Calculations on Cs2KZrOH5 in I4mm (under uniaxial strain of +0.5% in the [100] direction) with PBEsol yield a calculated smallest direct gap of 2.228 eV.
With PBEsol, we obtain for BaPdCuGa in R3m (+3% biaxial strain in the (0001) plane) a volume of 24 Å³ per atom.
With r2SCAN, we obtain for BeZn4Se3Te2 in Imm2 (under uniaxial strain of -0.5% in the [010] direction) a lattice constant a of 4.065 Å, a lattice constant b of 4.055 Å, a lattice constant c of 28.82 Å, a density of 5.330 g/cm³, a mean distance to the nearest neighbour of 2.465 Å and a shortest distance from Zn to its first shell of neighbours of 2.461 Å.
With HSE06, we obtain for LaInO3 in P6_3/mmc (+1.2% equibiaxial strain in (0001)) a strain normal to the (0001) plane of -1.303 %.
Calculations on Mg2BeHgTe4 in P-42m with HSE06 (remark: doubtful) yield an electron effective mass of 0.15 electron masses.
With r²SCAN+D4, we obtain for Li4HF3 in Pm-3m a calculated smallest direct gap of 7.917 eV.
Calculations on NbAlW10 in P-1 with r2SCAN yield a density of states within about 0.4 eV of the Fermi level of 0.509 states/eV per atom.
Calculations on SnGe in Imm2 (+2.25% shear deformation between [010] and [100]) with PET-MAD-S 1.6+D3(BJ) (machine-learned potential) yield a lowest optical phonon at the zone centre (negative if imaginary) of 45.83 cm⁻¹.